[r2SCAN+rVV10] amorphous AlN, one H2O molecule, at one cell's lowest site, centred 2.15 Å from the nearest atom of the undisturbed glass, closest contact H to N 1.44 Å, at rest (remark: a learned potential made the glass; for the intact gas, which may also react with the glass): highest harmonic eigenfrequency of the guest with the glass immobilised = 3330 cm-1, 2nd highest harmonic frequency from the guest-only partial Hessian = 1790 cm-1, harmonic vibrational frequency of the guest's 3rd highest mode with the glass atoms frozen = 1280 cm-1, ω_harm of the guest (4th highest mode, fixed host) = 1200 cm-1, ω_harm of the guest (5th highest mode, fixed host) = 910 cm-1, ω_harm of the guest (6th highest mode, fixed host) = 820 cm-1
[r2SCAN+rVV10] organosilicate glass (SiCOH) with two methyl groups to three Si (modelled as Si27C18O45H54), one Ar atom, at one cell's bottleneck, centred 1.77 Å from the nearest atom of the undisturbed glass, closest contact Ar to H 2.46 Å, at the transition state (remark: the glass is a bond-switching model; what the saddle joins is unconfirmed; the top is approximate, as no saddle converged): highest harmonic eigenfrequency of the guest with the glass immobilised = 120 cm-1, 2nd highest harmonic frequency from the guest-only partial Hessian = 70 cm-1
[r2SCAN+rVV10] glassy SiO₂, one Ar atom, at one cell's lowest site, centred 3.56 Å from the nearest atom of the undisturbed glass, closest contact Ar to O 3.56 Å, at rest (remark: a learned potential made the glass): highest harmonic eigenfrequency of the guest with the glass immobilised = 30 cm-1
[r2SCAN+rVV10] glassy Al₃O₃N, one H2 molecule, at one cell's bottleneck, in a ring of 4 Al and 4 O atoms, centred 1.89 Å from the nearest atom of the undisturbed glass, closest contact H to O 1.96 Å, at the transition state (remark: a learned potential made the glass; bonds of the glass change; for the intact gas, which may also react with the glass): highest harmonic eigenfrequency of the guest with the glass immobilised = 4320 cm-1, 2nd highest harmonic frequency from the guest-only partial Hessian = 1190 cm-1, harmonic vibrational frequency of the guest's 3rd highest mode with the glass atoms frozen = 1140 cm-1, ω_harm of the guest (4th highest mode, fixed host) = 1070 cm-1, ω_harm of the guest (5th highest mode, fixed host) = 730 cm-1
[r2SCAN+rVV10] glassy HfSiO₄, one N2 molecule, at one cell's bottleneck, in a ring of 1 Hf, 5 Si and 6 O atoms, centred 1.87 Å from the nearest atom of the undisturbed glass, closest contact N to O 2.42 Å, at the transition state (remark: a learned potential made the glass): highest harmonic eigenfrequency of the guest with the glass immobilised = 2470 cm-1, 2nd highest harmonic frequency from the guest-only partial Hessian = 350 cm-1, harmonic vibrational frequency of the guest's 3rd highest mode with the glass atoms frozen = 300 cm-1, ω_harm of the guest (4th highest mode, fixed host) = 190 cm-1, ω_harm of the guest (5th highest mode, fixed host) = 160 cm-1
[r2SCAN+rVV10] hydrogenated amorphous silicon nitride (SiN:H) with 20% H (modelled as Si44N62H26), one HF molecule, at one cell's lowest site, centred 2.15 Å from the nearest atom of the undisturbed glass, closest contact H to N 1.58 Å, at rest (remark: the glass is a bond-switching model; for the intact gas, which may also react with the glass): highest harmonic eigenfrequency of the guest with the glass immobilised = 2510 cm-1, 2nd highest harmonic frequency from the guest-only partial Hessian = 1020 cm-1, harmonic vibrational frequency of the guest's 3rd highest mode with the glass atoms frozen = 1000 cm-1, ω_harm of the guest (4th highest mode, fixed host) = 240 cm-1, ω_harm of the guest (5th highest mode, fixed host) = 130 cm-1, ω_harm of the guest (6th highest mode, fixed host) = 70 cm-1
[r2SCAN+rVV10] organosilicate glass (SiCOH) with CH2 as a quarter of its bridges (modelled as Si32C16O48H32), one CO molecule, at one cell's lowest site, centred 2.76 Å from the nearest atom of the undisturbed glass, closest contact O to H 2.49 Å, at rest (remark: the glass is a bond-switching model): highest harmonic eigenfrequency of the guest with the glass immobilised = 2170 cm-1, 2nd highest harmonic frequency from the guest-only partial Hessian = 130 cm-1, harmonic vibrational frequency of the guest's 3rd highest mode with the glass atoms frozen = 90 cm-1, ω_harm of the guest (4th highest mode, fixed host) = 80 cm-1, ω_harm of the guest (5th highest mode, fixed host) = 60 cm-1, ω_harm of the guest (6th highest mode, fixed host) = 50 cm-1
[r2SCAN+rVV10] Si₂₈B₆P₄O₇₅ glass (a borophosphosilicate with Si, B and P in the atomic proportions 14:3:2), one H2 molecule, at one cell's bottleneck, in a ring of 7 Si, 1 B, 3 P and 11 O atoms, centred 2.42 Å from the nearest atom of the undisturbed glass, closest contact H to O 2.25 Å, at the transition state (remark: the glass is a bond-switching model): highest harmonic eigenfrequency of the guest with the glass immobilised = 4380 cm-1, 2nd highest harmonic frequency from the guest-only partial Hessian = 580 cm-1, harmonic vibrational frequency of the guest's 3rd highest mode with the glass atoms frozen = 570 cm-1, ω_harm of the guest (4th highest mode, fixed host) = 410 cm-1, ω_harm of the guest (5th highest mode, fixed host) = 370 cm-1
[r2SCAN+rVV10] carbon-doped oxide (SiCOH) with one CH3 for every three Si (amorphous Si₃₀C₁₀O₅₅H₃₀ model), one CO2 molecule, at one cell's lowest site, centred 2.47 Å from the nearest atom of the undisturbed glass, closest contact C to H 2.62 Å, at rest (remark: the glass is a bond-switching model): highest harmonic eigenfrequency of the guest with the glass immobilised = 2410 cm-1, 2nd highest harmonic frequency from the guest-only partial Hessian = 1350 cm-1, harmonic vibrational frequency of the guest's 3rd highest mode with the glass atoms frozen = 640 cm-1, ω_harm of the guest (4th highest mode, fixed host) = 630 cm-1, ω_harm of the guest (5th highest mode, fixed host) = 120 cm-1, ω_harm of the guest (6th highest mode, fixed host) = 100 cm-1
[r2SCAN+rVV10] phosphosilicate glass with one P to eight Si (modelled as Si32P4O74), one HCl molecule, at one cell's lowest site, centred 3.22 Å from the nearest atom of the undisturbed glass, closest contact H to O 1.96 Å, at rest (remark: the glass is a bond-switching model; for the intact gas, which may also react with the glass): highest harmonic eigenfrequency of the guest with the glass immobilised = 2740 cm-1, 2nd highest harmonic frequency from the guest-only partial Hessian = 440 cm-1, harmonic vibrational frequency of the guest's 3rd highest mode with the glass atoms frozen = 350 cm-1, ω_harm of the guest (4th highest mode, fixed host) = 110 cm-1, ω_harm of the guest (5th highest mode, fixed host) = 80 cm-1, ω_harm of the guest (6th highest mode, fixed host) = 30 cm-1
[r2SCAN+rVV10] hydrogenated amorphous SiC with 42 atomic percent hydrogen (simulated as Si₄₀C₄₄H₆₀), one Kr atom, at one cell's bottleneck, centred 1.64 Å from the nearest atom of the undisturbed glass, closest contact Kr to H 2.08 Å, at the transition state (remark: the glass is a bond-switching model): highest harmonic eigenfrequency of the guest with the glass immobilised = 200 cm-1, 2nd highest harmonic frequency from the guest-only partial Hessian = 120 cm-1
[r2SCAN+rVV10] Si₂₈B₂₄N₅₄C₈H₁₀ model of amorphous SiBCN with 8 at.% hydrogen, one CH4 molecule, at one cell's bottleneck, in a ring of 4 Si, 3 B and 7 N atoms, centred 1.54 Å from the nearest atom of the undisturbed glass, closest contact H to B 1.56 Å, at the transition state (remark: the glass is a bond-switching model; for the intact gas, which may also react with the glass): ω_harm of the guest (7th highest mode, fixed host) = 1410 cm-1, ω_harm of the guest (8th highest mode, fixed host) = 1340 cm-1, ω_harm of the guest (9th highest mode, fixed host) = 1280 cm-1, ω_harm of the guest (10th highest mode, fixed host) = 890 cm-1, ω_harm of the guest (11th highest mode, fixed host) = 680 cm-1, ω_harm of the guest (12th highest mode, fixed host) = 600 cm-1
[r2SCAN+rVV10] amorphous silicon oxycarbide with 9% C and no H (modelled as Si42C10O64), one NH3 molecule, at one cell's lowest site, centred 2.38 Å from the nearest atom of the undisturbed glass, closest contact N to Si 1.97 Å, at rest (remark: the glass is a bond-switching model; for the intact gas, which may also react with the glass): highest harmonic eigenfrequency of the guest with the glass immobilised = 3510 cm-1, 2nd highest harmonic frequency from the guest-only partial Hessian = 3480 cm-1, harmonic vibrational frequency of the guest's 3rd highest mode with the glass atoms frozen = 3380 cm-1, ω_harm of the guest (4th highest mode, fixed host) = 1640 cm-1, ω_harm of the guest (5th highest mode, fixed host) = 1630 cm-1, ω_harm of the guest (6th highest mode, fixed host) = 1320 cm-1
[r2SCAN+rVV10] hydrogenated amorphous carbon (a-C:H) with 36% H (modelled as C96H54), one NH3 molecule, at one cell's lowest site, centred 2.57 Å from the nearest atom of the undisturbed glass, closest contact H to H 2.25 Å, at rest (remark: the glass is a bond-switching model; for the intact gas, which may also react with the glass): ω_harm of the guest (7th highest mode, fixed host) = 280 cm-1, ω_harm of the guest (8th highest mode, fixed host) = 200 cm-1, ω_harm of the guest (9th highest mode, fixed host) = 170 cm-1, ω_harm of the guest (10th highest mode, fixed host) = 140 cm-1, ω_harm of the guest (11th highest mode, fixed host) = 90 cm-1, ω_harm of the guest (12th highest mode, fixed host) = 60 cm-1
[r2SCAN+rVV10] hydrogenated amorphous SiCN with 21 atomic percent hydrogen (simulated as Si₄₆N₃₂C₂₆H₂₈), one NH3 molecule, at one cell's bottleneck, in a ring of 11 Si, 5 C and 6 N atoms, centred 1.79 Å from the nearest atom of the undisturbed glass, closest contact H to N 1.85 Å, at the transition state (remark: the glass is a bond-switching model; for the intact gas, which may also react with the glass): highest harmonic eigenfrequency of the guest with the glass immobilised = 3500 cm-1, 2nd highest harmonic frequency from the guest-only partial Hessian = 3470 cm-1, harmonic vibrational frequency of the guest's 3rd highest mode with the glass atoms frozen = 3380 cm-1, ω_harm of the guest (4th highest mode, fixed host) = 1680 cm-1, ω_harm of the guest (5th highest mode, fixed host) = 1640 cm-1, ω_harm of the guest (6th highest mode, fixed host) = 1140 cm-1
[r2SCAN+rVV10] amorphous Si4O5N2, one He atom, at one cell's lowest site, centred 2.82 Å from the nearest atom of the undisturbed glass, closest contact He to O 2.83 Å, at rest (remark: a learned potential made the glass): highest harmonic eigenfrequency of the guest with the glass immobilised = 190 cm-1, 2nd highest harmonic frequency from the guest-only partial Hessian = 110 cm-1, harmonic vibrational frequency of the guest's 3rd highest mode with the glass atoms frozen = 80 cm-1
[r2SCAN+rVV10] amorphous Si2N2O, one N2 molecule, at one cell's lowest site, centred 2.62 Å from the nearest atom of the undisturbed glass, closest contact N to N 2.71 Å, at rest (remark: a learned potential made the glass; for the intact gas, which may also react with the glass): highest harmonic eigenfrequency of the guest with the glass immobilised = 2490 cm-1, 2nd highest harmonic frequency from the guest-only partial Hessian = 230 cm-1, harmonic vibrational frequency of the guest's 3rd highest mode with the glass atoms frozen = 180 cm-1, ω_harm of the guest (4th highest mode, fixed host) = 160 cm-1, ω_harm of the guest (5th highest mode, fixed host) = 120 cm-1, ω_harm of the guest (6th highest mode, fixed host) = 110 cm-1
[r2SCAN+rVV10] glassy Ga₂O₃, one H2 molecule, at one cell's bottleneck, in a ring of 5 Ga and 5 O atoms, centred 1.68 Å from the nearest atom of the undisturbed glass, closest contact H to O 1.93 Å, at the transition state (remark: a learned potential made the glass; bonds of the glass change; for the intact gas, which may also react with the glass): highest harmonic eigenfrequency of the guest with the glass immobilised = 4360 cm-1, 2nd highest harmonic frequency from the guest-only partial Hessian = 1070 cm-1, harmonic vibrational frequency of the guest's 3rd highest mode with the glass atoms frozen = 670 cm-1, ω_harm of the guest (4th highest mode, fixed host) = 590 cm-1, ω_harm of the guest (5th highest mode, fixed host) = 500 cm-1
[r2SCAN+rVV10] organosilicate glass (SiCOH) with one methyl group to each Si (modelled as Si22C22O33H66), one Ar atom, at one cell's bottleneck, centred 1.81 Å from the nearest atom of the undisturbed glass, closest contact Ar to H 2.67 Å, at the transition state (remark: the glass is a bond-switching model; the top is approximate, as no saddle converged): highest harmonic eigenfrequency of the guest with the glass immobilised = 140 cm-1, 2nd highest harmonic frequency from the guest-only partial Hessian = 90 cm-1
[r2SCAN+rVV10] hydrogenated amorphous SiCN with 39 atomic percent hydrogen (simulated as Si₃₆N₂₂C₂₈H₅₄), one NO molecule, at one cell's bottleneck, centred 1.95 Å from the nearest atom of the undisturbed glass, closest contact N to H 2.12 Å, at the transition state (remark: the glass is a bond-switching model; the search can miss sites where the gas takes an electron or reacts): highest harmonic eigenfrequency of the guest with the glass immobilised = 1910 cm-1, 2nd highest harmonic frequency from the guest-only partial Hessian = 230 cm-1, harmonic vibrational frequency of the guest's 3rd highest mode with the glass atoms frozen = 180 cm-1, ω_harm of the guest (4th highest mode, fixed host) = 140 cm-1, ω_harm of the guest (5th highest mode, fixed host) = 130 cm-1